Simulation summary

* jadeite-type NaAlGe$_{2}$O$_{6}$: r2SCAN meta-GGA heat of formation -2.25 eV per atom
* TiNbPt$_{8}$ (space group P$\bar{4}$m2, tetragonal): r2SCAN meta-GGA heat of formation -0.69 eV per atom
* YH (space group P4$_{2}$/mmc, tetragonal): r²SCAN+rVV10 heat of formation -0.59 eV per atom
* BaRu$_{2}$Sb$_{2}$ (space group I4/mmm, tetragonal): r²SCAN+rVV10 heat of formation -0.52 eV per atom
* K$_{2}$LiYF$_{6}$ (space group Fm$\bar{3}$m, cubic): r2SCAN meta-GGA heat of formation -3.59 eV per atom
* La2SbP (space group R-3m): r²SCAN+rVV10 heat of formation -1.64 eV per atom
* ZrTi$_{2}$Al (space group Cmcm, orthorhombic): r2SCAN meta-GGA heat of formation -0.28 eV per atom
* AcO (space group Fm-3m): DFT (PBE) heat of formation -2.56 eV per atom
* CaPd6Tl (space group Pmma): r2SCAN meta-GGA heat of formation -0.37 eV per atom
* Ni$_{3}$Cu$_{2}$Be$_{4}$Zn$_{2}$ (space group I4/mmm, tetragonal), non-spin-polarized: r2SCAN meta-GGA heat of formation -0.29 eV per atom
* hexagonal BaCoO$_{3}$: r²SCAN+U heat of formation -1.96 eV per atom
* Pt$_{2}$SnSb (space group Pnma, orthorhombic): r2SCAN meta-GGA heat of formation -0.52 eV per atom